r²SCAN run on FeIr₄Cd₃ (space group P4/mmm) finished: isotropic aggregate V_S = 2.052 km s⁻¹, Θ_D (elastic) = 274.1 K
GGA-PBEsol run on NiAgIr6 (space group P4/mmm) finished: isotropic aggregate V_S = 2.611 km s⁻¹, Θ_D (elastic) = 361.1 K